AgAl (Fmm2, #42), Pb$_{Ag}$ center (site 2 of 4), 1 out of 12 by r²SCAN → lattice constant a 5.786 Å, lattice constant b 5.788 Å, lattice constant c 24.37 Å, mean distance from the doped site to its 12 nearest neighbours 2.962 Å, change in volume per atom 3.277 %
Sr2SnO4 (P42/ncm), W substituting for Sn, 1 in 4 by DFT-LDA (remark: doubtful: the moment doesn't fit the electron count, so bands are partly filled on this k-mesh) → net spin moment of the cell 1.887 μB, largest spin moment on one atom 1.229 μB
Mg$_2$Sc$_2$Pt$_3$ (R$\bar{3}$m, #166), (10$\bar{1}$1) face, t$_{film}$ = 11.6 Å by MS1 → work function 2.9 eV
HfZrBi (Pnma, #62), (010) face, t$_{film}$ = 7.8 Å by HSE (remark: doubtful: it includes the strain energy of another functional's geometry) → surface energy 1.6 J/m²
TaTi$_3$C$_4$ (Cmmm, #65), neutral V$_{Ta}$ center, 48 atoms per supercell, pure elements as reference by HSE (remark: doubtful: it includes the strain energy of another functional's geometry) → formation energy 8.6 eV
chalcopyrite CuBSe$_2$ by DD-r2SCANH → computed widest gap near the Fermi level 2.414 eV, computed gap between filled and empty levels 2.414 eV
NbV$_4$Mn$_5$ (P4/mmm, #123), (101) face, t$_{film}$ = 11.3 Å by vdW-DF3-opt2 → density of states within about 0.2 eV of the Fermi level 0.809 states/eV per atom
In3Ga2As2Sb3 (Imm2) by r²SCAN → computed gap between filled and empty levels 0.000 eV
Sc$_2$CdSnO$_6$ (R3, #146) by HISS → computed widest gap near the Fermi level 5.238 eV, computed gap between filled and empty levels 5.238 eV
Nb2Mo3Se10 (Cm), sheet, 2 layers by rVV10 → cleavage energy 0.5 J/m²
BaMgS$_2$, (001)-oriented film, thickness ≈ 9 Å, indices referred to the ordered cell, Pb substituted for the outermost Ba by GGA-PBEsol → mean distance to the nearest neighbour 2.589 Å, height between the outermost atoms 6.501 Å, distance from a replaced site to the nearest atom of the rest of the film 3.060 Å
Sr$_2$UCoO$_6$ (Fm$\bar{3}$m, #225) by HSE (remark: doubtful) → computed band gap 0.0 eV
CsInBr$_2$ (C2/c, #15), neutral V$_{Br}$ center, supercell of 32 atoms by DD-r2SCANH → computed gap between filled and empty levels 2.316 eV, net spin moment of the cell 1 μB, largest spin moment on one atom 0.131 μB
NbW$_3$S$_2$Se$_6$ (Imm2, #44) by rev-vdW-DF2 → density of states within about 0.4 eV of the Fermi level 0.347 states/eV per atom
cubic dititanium carbide, Y$_{Ti}$ center, 1 out of 32 by GGA-PBEsol → density of states within about 0.4 eV of the Fermi level 0.543 states/eV per atom
V$_7$Ge (I4/mmm, #139), neutral Vac$_{V}$ center (site 1 of 3), supercell of 32 atoms by GGA-PBEsol → density of states within about 0.4 eV of the Fermi level 1.240 states/eV per atom
Mn$_2$VS$_4$ (C2/m, #12), (001) face, t$_{film}$ = 5.2 Å by PET-OMat-S (machine-learned potential) → surface energy 0.9 J/m²
Pt$_3$Zn$_2$, (0001)-oriented film, thickness ≈ 11 Å, indexed as {111} in the underlying cubic cell, Rh substituted for the outermost Pt by WC → computed band gap 0.0 eV
Sr$_2$Cu$_4$Ga$_3$Sn (P$\bar{4}$m2, #115) by r²SCAN → density of states within about 0.4 eV of the Fermi level 0.419 states/eV per atom
Sr$_2$AlGeP (P2$_1$/m, #11) by GGA-PBEsol → shear modulus (Hill average) 21.29 GPa, Young's modulus (Hill average) 53.12 GPa, Poisson's ratio (Hill average) 0.248, longitudinal speed of sound in a polycrystal 4.158 km/s, transverse speed of sound in a polycrystal 2.408 km/s
HfTi5N4 (P-1), neutral N vacancy (next to 1 Hf and 5 Ti), 30-atom cell, from the pure elements by GGA-PBEsol → formation energy 4.3 eV
ordered Mg$_{0.25}$Cd$_{0.75}$S (P3m1, #156) by HSE → computed widest gap near the Fermi level 2.552 eV, computed gap between filled and empty levels 2.552 eV
ZrTiCu (Cm) by vdW-DF-C09 → density of states within about 0.4 eV of the Fermi level 0.807 states/eV per atom
La$_3$Fe$_2$B$_2$N$_3$ (I4/mmm, #139), (100) face, t$_{film}$ = 3.6 Å by r²SCAN → density of states within about 0.2 eV of the Fermi level 0.385 states/eV per atom, spin polarisation near the Fermi level 19.60 %, largest spin moment on one atom 2.821 μB
SnF$_3$ (Fm$\bar{3}$m, #225), Pb$_{Sn}$ center (site 2 of 2), 1 out of 8 by GGA-PBEsol → lattice constant a 8.726 Å, mean distance from the doped site to its 6 nearest neighbours 2.392 Å, change in volume per atom 1.209 %
Y$_2$AuCuSi$_2$ (P$\bar{6}$m2, #187), neutral V$_{Cu}$ center, 24 atoms per supercell, pure elements as reference by MACE-MPA-0 (machine-learned potential) → formation energy 1.3 eV
ordered GaP$_{0.5}$As$_{0.5}$ (P$\bar{4}$m2, #115), neutral Ga$_{As}$ center, supercell of 32 atoms by r²SCAN → mean outward shift of the defect site's first shell of neighbours 0.022 Å, largest shift of a host atom 0.052 Å
Rh$_3$Sn$_4$ (C2/m, #12), (100) face, t$_{film}$ = 12.5 Å by HSE (remark: doubtful: it includes the strain energy of another functional's geometry) → surface energy 1.5 J/m²
InGa3Al2As6 (C2) by rev-vdW-DF2 → computed widest gap near the Fermi level 0.673 eV, computed gap between filled and empty levels 0.673 eV
Ag$_3$CuAl$_3$ (I4mm, #107), Co$_{Ag}$ center (next to 4 Ag, 5 Al and 4 Cu), 1 out of 15 by r2SCAN+rVV10 → substitution energy -0.2 eV
1T-PtSe2 (P-3m1), Mg substituting for Pt, 1 in 9 by r2SCAN+D3(BJ) → density of states within about 0.4 eV of the Fermi level 0.257 states/eV per atom
SrZn$_3$Ga$_9$ (C2/m, #12), Si$_{Ga}$ center (site 1 of 5), doped with 5.56% silicon by GGA-PBEsol → density of states within about 0.4 eV of the Fermi level 0.342 states/eV per atom